| formula | symmetry | method | modulus of rigidity [GPa] | elastic modulus (E) [GPa] |
|---|---|---|---|---|
| DyCuSi | P63/mmc | r2SCAN meta-GGA | 63 | 156 |
| tetragonal Ni₃Pd | I4/mmm | r2SCAN meta-GGA | 82 | 216 |
| rhombohedral LiO₆SbTe | R3 | r2SCAN meta-GGA | 109 | 256 |
| tetragonal AlBaGaS₄ | P4/nbm | r2SCAN+rVV10 | 21 | 54 |
| Pb2Bi2NiTi3O12 | P1 | r2SCAN+U | 34 | 88 |
| LaCu5Si3 | Pnma | r2SCAN meta-GGA | 62 | 161 |
| C14 Laves phase Re₂Y | - | r2SCAN meta-GGA | 53 | 147 |
| orthorhombic Al₂B₂CoMn₂ | Cmmm | r2SCAN meta-GGA | 137 | 313 |
| monoclinic AlFeO₅Ti | Cm | r2SCAN+U | 80 | 209 |
| tetragonal GeZr₃ | P4₂/n | r2SCAN+rVV10 | 58 | 150 |
| cubic CCo₃Sc | Pm3̄m | r2SCAN+rVV10 | 95 | 243 |
| rhombohedral O₃₂RuSn₃Zr₁₂ | R3m | r2SCAN meta-GGA | 49 | 136 |
| triclinic Ir₂OsTe₈ | P1̄ | r2SCAN+rVV10 | 64 | 154 |
| monoclinic O₈P₂W | C2/m | r2SCAN+rVV10 | 44 | 107 |
| monoclinic Ca₈Mo₁₅O₃₂W | C2 | r2SCAN+U | 23 | 65 |
| orthorhombic BiGaO₄ | Cmmm | r2SCAN meta-GGA | 83 | 215 |
| monoclinic Co₃Pt₇ | C2/m | r2SCAN meta-GGA | 96 | 255 |
| tetragonal HfSeTa | P4/nmm | r2SCAN+D4 | 48 | 116 |
| trigonal Ca₂₄O₃₆ReRu₅ | P3̄ | r2SCAN meta-GGA | 59 | 151 |
| tetragonal Al₈Cr₄Ho | I4/mmm | r2SCAN meta-GGA | 87 | 201 |
| hexagonal AcGa₂Ir₃ | P6/mmm | r2SCAN meta-GGA | 88 | 227 |
| hexagonal As₂GdNi₂Zr | P6₃/mmc | r2SCAN meta-GGA | 74 | 188 |
| TiZn2Ge | P4/mmm | r2SCAN meta-GGA | 70 | 176 |
| monoclinic AlMgO₄Sc | C2/m | r2SCAN+rVV10 | 86 | 223 |
| tetragonal AlRe₂ | I4/mmm | r2SCAN meta-GGA | 154 | 390 |
| Nb2VC2 | C2/c | r2SCAN meta-GGA | 116 | 298 |
| orthorhombic AlLaLi | Imma | r2SCAN meta-GGA | 25 | 61 |
| orthorhombic NTi₃Zn | Cmcm | r2SCAN meta-GGA | 106 | 262 |
| Gd5Ru2O12 | C2/m | r2SCAN meta-GGA | 69 | 182 |
| orthorhombic S₃SnSr | Pnma | r2SCAN meta-GGA | 30 | 76 |
| Sc5N4 | R-3m | r2SCAN+rVV10 | 89 | 225 |
| monoclinic palladium selenate | C2/c | r2SCAN+rVV10 | 17 | 43 |